Within GGA-PBEsol, Cs3RbIrCuC4 in P3m1 is found to have a directional harmonic mean hole mass ⟨1/m_h*⟩⁻¹ of 0.588 mₑ and a mixing energy relative to Rb4IrCuC4 and Cs4IrCuC4 in the P-3m1 structure of 4.150 meV per atom.
Hf3S5Se in R3 was studied in r²SCAN, where its directional harmonic mean hole mass ⟨1/m_h*⟩⁻¹ equals 0.751 mₑ.